Calculated properties

According to RPBE-D3//r2SCAN+rVV10, clean p(2×2) Si(100) with tilted (buckled) surface dimers and adsorbed Br2 (coverage 0.85 per nm², reacted: split into 2 × Br (on Si), 1 Br-Br bond opened) (remark: the same calculation in r2SCAN+rVV10 missed its lab check) has a reactive adsorption energy relative to the gas-phase molecule (negative = exothermic) of -4.45 eV. According to r2SCAN+rVV10, SiCl4 adsorbed on bare rutile TiO2(110) (coverage 0.87 per nm², reacted: split into SiCl3 (on O and Ti) and Cl (on Ti), 1 Si-Cl bond opened) (remark: not checked against measurements; depends on the slab's thickness; other products may be lower) has a reactive adsorption energy relative to the gas-phase molecule (negative = exothermic) of -2.05 eV. At the r2SCAN+rVV10 level, ClF3 adsorbate on a bare m-ZrO2(-111) slab (coverage 0.75 per nm², reacted: split into FCl (on O and Zr) and 2 × F (on Zr), 2 Cl-F bonds opened) (remark: not checked against measurements; other products may be lower) shows a reactive adsorption energy relative to the gas-phase molecule (negative = exothermic) of -4.23 eV. At the vdW-DF2 level, HBr adsorbate on the clean (110) surface of tantalum (coverage 0.81 per nm², reacted: split into Br (on Ta) and H (on Ta), 1 Br-H bond opened) (remark: the same calculation in r2SCAN+rVV10 missed its lab check; other products may be lower) shows a reactive adsorption energy relative to the gas-phase molecule (negative = exothermic) of -3.17 eV. According to rev-vdW-DF2//r2SCAN+rVV10, SiMe3Cl adsorbed on bare monoclinic HfO2(001) (coverage 0.95 per nm², reacted: split into SiC3H9 (on O) and Cl (on Hf), 1 Si-Cl bond opened) (remark: not checked against measurements; the surface is metastable, as it has a lower form; other products may be lower) has a reactive adsorption energy relative to the gas-phase molecule (negative = exothermic) of -2.61 eV. At the r2SCAN+rVV10 level, NH3 on GaN(0001) terminated by a 3:1 mix of OH and H2O on the top Ga atoms (coverage 0.95 per nm², reacted: NH4 (with H from the surface, unbound)) (remark: not checked against measurements; the slab has an unscreened polarization field; the surface is metastable, as it has a lower form; other products may be lower) shows a reactive adsorption energy relative to the gas-phase molecule (negative = exothermic) of -0.98 eV. According to vdW-DF2, InMe3 adsorbed on bare Cu(100) (coverage 0.99 per nm², reacted: split into InCH3 (on Cu) and 2 × CH3 (on Cu), 2 In-C bonds opened) (remark: the same calculation in r2SCAN+rVV10 missed its lab check) has a reactive adsorption energy relative to the gas-phase molecule (negative = exothermic) of -0.50 eV. At the rev-vdW-DF2//r2SCAN+rVV10 level, AlMe2Cl adsorbed on bare tetragonal SrTiO3(001), TiO2-ended (coverage 0.83 per nm², reacted: split into AlCH3 (on O and Sr), CH3 (on Ti) and Cl (on Ti), 1 Al-C and 1 Al-Cl bonds opened) (remark: not checked against measurements; the real surface's reconstruction is left out; counts from the monomer, though the vapour can be largely dimers; other products may be lower) shows a reactive adsorption energy relative to the gas-phase molecule (negative = exothermic) of -3.02 eV.